According to r2SCAN meta-GGA, Ra<sub>2</sub>SrReO<sub>6</sub> (radium strontium rhenium oxide) (R-3) has a shortest Re–O bond length of 1.92 Å, a shortest Sr–O bond length of 2.42 Å and a shortest Ra–O bond length of 2.93 Å.